Simulation summary

With r2SCAN, we obtain for Al$_{2}$HgLi$_{8}$ in R$\bar{3}$m a D(E$_{F}$) with spin-orbit interaction of 0.37 per eV per atom. With r2SCAN+rVV10 shifted to the HSE06 gap, we obtain for C$_{2}$H$_{6}$OS in P2$_{1}$/c a static refractive index n(0) of 1.62, an electronic contribution to the dielectric constant of 2.64, a refractive index at a wavelength of 589 nm of 1.64, a birefringence Δn at long wavelengths of 0.107, an optical anisotropy Δn (589 nm) of 0.113 and a V$_{d}$ of 51.